rhombohedral Sr6SiGeN6 (R3, no. 146) by PBEsol+D3(BJ) (remark: doubtful: it includes the strain energy of another functional's geometry) => energy of mixing from Sr3GeN3 and Sr3SiN3 in the R-3 structure -6.018 meV/atom